Computed values

[r²SCAN] Ba2AuZn3 in Fmmm, #69: elastic constant C44 = 12.2 GPa, elastic constant C55 = 7.7 GPa, elastic constant C66 = 8.0 GPa
[r²SCAN] HfZr5N3 in Cmmm: unscreened intraband plasma energy = 3.89 eV, lowest unscreened intraband plasma energy over electric-field directions = 2.94 eV, solar absorptance of an opaque sample = 49 %, luminous transmittance T_lum for a 10 nm thin film = 33 %, average interband contribution to Im(ε) in the 800–2500 nm range = 23
[r²SCAN] ScNi4Sn6 in I-42m: real part ε1 of the complex permittivity for 633 nm light = 2.9, imaginary dielectric function ε2(633 nm) = 27
[r²SCAN] Li14Tc2N9 in P-3, #147: distance between the nearest technetium and nitrogen atoms = 1.81 Å, distance between the nearest lithium and nitrogen atoms = 1.98 Å